* bare Ru(0001), reaction CoCp(CO)2 → Co(C5H5)(CO)* + CO* (CoCp(CO)2 = dicarbonyl(cyclopentadienyl)cobalt) at a full inhibitor layer of aniline (bound by aniline → C6H6N* + ½ H2; 1.9 per nm²), 1.57 nm² cell: r²SCAN+rVV10 Co–C distance between the reacting atoms in the transition state 2.05 angstrom, Co–Ru distance between the reacting atoms in the transition state 2.55 angstrom, C–Ru distance between the reacting atoms in the transition state 2.03 angstrom